Computed values

With r2SCAN ΔSCF, we obtain for a Ga atom (neighbours O at 1.82, 1.88 and 1.88 Å; H at 1.63 Å; nearest metal Zn at 3.15 Å; 1.63 Å from the defect) at an O vacancy holding one H (charge -1; as H on metal; the missing O was bonded to 2 Ga and 1 Zn; nearest metals Ga at 1.7 Å, Ga at 1.9 Å, Zn at 2.4 Å, Ga at 2.6 Å and Ga at 3.7 Å) in amorphous In-Ga-Zn-O (In:Ga:Zn = 2:1:1) (remark: not checked against measurements; a learned potential made the glass; the structure isn't a minimum in HSE06; metals trap two of the electrons, and in HSE06 such forms are almost never as stable as charge +1; without the cell's charged background, about 0.2 eV higher per unit of positive charge) a ΔBE(Ga 2p) relative to the Ga mean in the defect-free film of 0.27 eV. Calculations on a Hg_Zr center in monoclinic zirconium oxide (M_tot = 1 μ_B at q = -3, M_tot = 0 μ_B at q = -4) with HISS + one-dimensional multiphonon theory with HSE06 coupling (remark: one charge is never the lowest (negative U); it has rearranged away from the named sites; other routes probably dominate; the repulsion is overstated; such values missed their lab check badly, and real capture can be far faster) yield a direct multiphonon-emission cross section for conduction-band electron capture at room temperature, q = -3 of 6.1e-22 cm². Calculations on a freestanding [100]-oriented nanowire, 0.82 nm in diameter, of cubic rhodium aluminide (Pm-3m) (periodic Al6Rh6 cell of 12 atoms, current parallel to the wire, at 300 K) with PBEsol + non-self-consistent spin-orbit coupling on rescaled r2SCAN geometries (remark: not checked against measurements) yield a ballistic conductance at E − EF = -0.2 eV of 5.99 G₀, a ballistic conductance at E − EF = -0.1 eV of 5.98 G₀, a ballistic conductance at E − EF = +0.1 eV of 5.96 G₀ and a ballistic conductance at E − EF = +0.2 eV of 5.38 G₀. Calculations on tetragonal (P42/nmc) HfO2 with La on 6.25% of the cation sites, compensating vacancies on 1.56% of the O sites and uncompensated vacancies on 3.12% of the O sites (stress-free, one quasi-random Hf30La2O61 cell) with HSE06 (remark: the same calculation in r2SCAN+rVV10 missed its lab check; the tetragonal cell is distorted, and is tetragonal only on average) yield an εr^S (static, mean) of 34.6, a lowest principal low-frequency permittivity at constant strain, electronic plus ionic of 26.1, an intermediate principal low-frequency dielectric constant at constant strain, ionic plus electronic of 30.8 and a maximum principal static dielectric constant, strain-clamped of 46.9. With rev-vdW-DF2, we obtain for Sb_3 on the α-cristobalite SiO2(101) surface, surface F concentration 4.9 nm⁻² (best structure from the search, no reaction with the substrate) (remark: the same calculation in r2SCAN+rVV10 missed its lab check) an energy released per atom when isolated adatoms aggregate into the cluster (positive if exothermic) of 1.84 eV, an E_detach (one atom to an isolated adatom) of 2.28 eV and an Eb/n relative to isolated gas-phase atoms (positive = bound) of 2.00 eV. With ωB97M-V//ωB97X-D3(BJ), we obtain for gaseous GeF2Br2 (name: dibromodifluorogermane) (remark: not checked against measurements) an adiabatic ionization energy (AIE) of 11.14 eV, an electron affinity at the fixed neutral geometry of 0.70 eV, an adiabatic electron affinity (AEA) of 2.14 eV and an anion VDE of 3.66 eV. Calculations on an O atom (bonded to 2 In, 1 Ga and 1 Zn at 1.86 to 2.32 Å) in low-density a-InGaZnO4 model with ρ = 5.53 g·cm⁻³ (pristine, quenched model 7) with HSE06 on r2SCAN geometries (remark: such values missed their lab check; a learned potential made the glass) yield a C_Q(¹⁷O) of 4.68 MHz. Calculations on the etch step (*Si)SiH3 → *SiH + SiH2(g) (SiH2 leaving; once the site has reacted with 2 H2) on Si(100)-(2×1):H with one H per dimer atom (cell area 1.18 nm²) with rev-vdW-DF2//r2SCAN+rVV10 (remark: r2SCAN+rVV10 missed its lab check on barriers; a lower path may exist; the products lie above the transition state; the saddle covers only part of the step) yield an activation barrier of 1.55 eV and a max(E_later − E_earlier) over all pairs of states on the reaction pathway, desorption included of 2.60 eV. With HSE06, we obtain for BaRu4Sb12 (Im-3) (r2SCAN structure) a ρλ at constant λ of 69.2 ×10⁻¹⁶ Ω m². With DD-r2SCAN, we obtain for the F_C–P_Si pair in 4H-carborundum (lowest formation energy configuration for each q) (remark: not checked against measurements) a P_min (q = 0), lowest principal value of the elastic dipole tensor Pij (P > 0 for expansion) of -12.3 eV, an intermediate eigenvalue of the elastic dipole tensor in charge state 0 (positive for lattice expansion) of 11.7 eV and a largest principal value of the elastic dipole tensor in charge state 0 (positive for lattice expansion) of 24.8 eV. With r2SCAN+rVV10//rev-vdW-DF2, we obtain for CH3CH2I adsorbed on W(110) (remark: the same calculation in rev-vdW-DF2 missed its lab check on binding energies) a Gibbs adsorption energy within the harmonic approximation at 200 °C and 10 Pa of -0.35 eV, a Gibbs adsorption energy within the harmonic approximation at 300 °C and 10 Pa of -0.11 eV and a Gibbs adsorption energy within the harmonic approximation at 400 °C and 10 Pa of 0.13 eV. Calculations on a-InGaZnO (In:Ga:Zn = 3:1:1) with one O atom replaced by N (charge +1, as N bonded to an O, with O bonded to In at 2.19 Å, and N bonded to In at 2.12 Å, In at 2.13 Å, In at 2.18 Å) with r²SCAN (remark: a learned potential made the glass) yield a length of the O–N bond of 1.468 angstrom, a harmonic wavenumber of the highest localised defect vibration (host immobilised) of 846 cm-1, a net atomic charge of that O from Bader analysis of -0.88 e and a net atomic charge of that N from Bader analysis of -0.87 e. Calculations on the Sn_Zn–V_O pair in zinc(II) oxide (charge +2, atom: Sn with 3 O at 2.06 to 2.07 Å, part of the defect) with r²SCAN yield a ground-state Bader charge of Sn of 1.38 e. Calculations on interfacial N in the Mo(110)/Si3N4(0001) coincidence interface (beta polymorph of Si3N4) (1 solute per 1.05 nm², 15:2 surface unit cell match, twist angle 19.5°, Si3N4 strain 3.6% and 1.5%) with RPBE (remark: the same calculation in r2SCAN missed its lab check; an idealized interface, with no sites tried inside the Si3N4; the fracture surfaces are metastable) yield a Rice-Wang change in cleavage work per impurity atom (negative when embrittling), impurity left on the Mo side of the cleaved interface of -0.71 eV. Calculations on gaseous V(NEtMe)4 (name: tetrakis(ethylmethylamido)vanadium) with ωB97M-V//ωB97X-D3(BJ) (remark: not checked against measurements) yield a vertical ionization energy of 6.76 eV, an adiabatic ionization energy (AIE) of 5.93 eV, an adiabatic electron affinity (AEA) of 0.77 eV and an anion VDE of 1.30 eV. With HISS, we obtain for an O vacancy with added S near the interface of amorphous Al2O3 on amorphous InGaZnO4 (6.4 Å into the amorphous InGaZnO4 from interface 1) (remark: one site in one model; shallow levels aren't counted; its depth differs with its charge) a stable charge state at the a-InGaZnO4 VBM of 3 e and a stable charge q with the Fermi energy at the amorphous InGaZnO4 conduction-band edge of 0.00 e. With HSE06, we obtain for a Sb_Al center in corundum (aluminium oxide) a shortest Sb–O bond length, q = +2 of 1.92 angstrom, a displacement of Sb from the lattice site in charge state +2 of 0.01 angstrom, a shortest Sb–O bond length, q = 0 of 2.10 angstrom, a displacement of Sb from the lattice site in charge state 0 of 0.28 angstrom, a shortest Sb–O bond length, q = -1 of 2.07 angstrom and a displacement of Sb from the lattice site in charge state -1 of 0.61 angstrom. Calculations on gaseous MgCl(SH)⁺ (doublet, cation of: chloro(sulfanyl)magnesium) with ωB97X-D3(BJ) yield a Hirshfeld charge q(Mg) of 0.85 e, a Hirshfeld charge q(Cl) of -0.27 e, a hydrosulphide ligand charge (Hirshfeld) of 0.42 e, a net Hirshfeld spin population at the Mg site of 0.03, a net Hirshfeld spin population at the Cl site of 0.00 and a Hirshfeld spin population on the sulfanyl ligand of 0.97. With ωB97M-V without VV10//ωB97X-D3(BJ), we obtain for gaseous NiMe2 (name: dimethylnickel) (remark: not checked against measurements; a ground state's spin is unsure) a mean static electronic polarizability volume α′ of 8.66 Å³. Calculations on F_O in amorphous In-Zn oxide (In:Zn = 1:5) with r²SCAN (remark: a learned potential made the glass; not checked against measurements; some of its traps are shallow in r2SCAN, and may ionise in a larger cell) yield a standard deviation of the ε(+1/-1) transition level across defect sites of 0.22 eV. With optB88-vdW//rev-vdW-DF2, we obtain for the dissociation of Ta(NH3)Cl* into Ta(NH3)* and Cl* on N-terminated ε-TaN(10-11) (remark: this method puts whole depositions too far uphill) a surface reaction energy ΔE, each adsorbate in its own cell of 0.12 eV. With harmonic transition-state theory on rev-vdW-DF2, we obtain for cyclo[CH(SiH2)CHCHCHCH]* -> cyclo[CH(SiH)CHCHCHCH]* + H* on Si-terminated CoSi2(111) (remark: this method missed its lab check on barriers) a base-10 logarithm of the forward reaction rate constant in s⁻¹ at 200 °C of 11.6, a base-10 logarithm of the forward reaction rate constant in s⁻¹ at 300 °C of 12.0, a base-10 logarithm of the forward reaction rate constant in s⁻¹ at 400 °C of 12.3 and a lg(k_rev/s⁻¹) at 300 °C, site-normalised, unit coverages of 7.5. With r2SCAN-D4//ωB97X-D3(BJ), we obtain for the gas-phase dissociative ionization e⁻ + nPrCOOH → nPr⁺ (rearranged) + HOCO + 2 e⁻ (parent molecule: butyric acid) a 0 K thermochemical threshold energy of 10.95 eV. With ωB97X-D3(BJ), we obtain for the transition state of the gas-phase reaction CH3CH2SH + Si(OCH3)(OSiH3)3 → Si(OH)(OSiH3)3 + CH3CH2SCH3 (singlet path; second reactant: a molecular model of a methoxy group; surface modeled: silica) a r_C–S (forming bond) of 2.66 angstrom and a C–S Mayer bond order (forming bond) of 0.53.